DFT results

Q: What does PET-OMAD-S+D3(BJ) (machine-learned potential) give for CS14 (R-3m) (+3% biaxial strain in the (0001) plane)?
A: The elastic strain energy is 2.943 meV atom⁻¹ and the average of the two in-plane principal stresses (tension taken as positive) is 0.634 GPa.